Calculated properties

With r²SCAN+rVV10, we obtain for an unsupported 8-cation-layer HfO2 (112) slab cleaved from the tetragonal P42/nmc phase (indexed on a 3.6 × 3.6 × 5.2 Å cell, in-plane lattice relaxed, with areas as cut, bare) (remark: not checked against measurements; the film left that phase as it relaxed, and what it became depends on the search) a surface excess energy per unit area relative to the parent crystal, averaged over both sides of 1.539 J/m^2, a relative energy ΔE referenced to monoclinic P21/c bulk of 564.3 meV per cation and an absolute electrostatic potential energy difference between the vacuum regions on either side of the slab of 0.02 eV.

With LDA on r²SCAN+rVV10 geometries, we obtain for an unsupported (101) nanosheet comprising 8 cationic layers of orthorhombic Pca21-Hf0.5Zr0.5O2 (polar axis c, Hf and Zr in alternate planes, with 1 × (O replaced by NH) on each face per 37 Å² cell) (remark: not checked against measurements; includes the effect of the field from its faces' net charge) an area-normalized excess energy ΔE/2A (average of both faces, relative to the crystal and free NH3 and H2O at 0 K) of 2.426 J/m^2, a relative energy (references: monoclinic P21/c bulk, free NH3 and free H2O, 0 K) of 740.0 meV per cation and a substitution energy relative to the clean slab, per O replaced by NH, with NH3 as reactant and H2O as by-product (negative if exothermic) of 0.851 eV.

Calculations on an unsupported (100) nanosheet comprising 2 cationic layers of orthorhombic Pca21-ZrO2 (polar axis c, bare) with HSE06 on r²SCAN+rVV10 geometries (remark: not checked against measurements; the film left that phase as it relaxed, and what it became depends on the search) yield a surface excess energy per unit area relative to the parent crystal, averaged over both sides of 1.203 J/m^2, a relative energy ΔE referenced to monoclinic P21/c bulk of 1029.2 meV per cation and an absolute electrostatic potential energy difference between the vacuum regions on either side of the slab of 0.00 eV.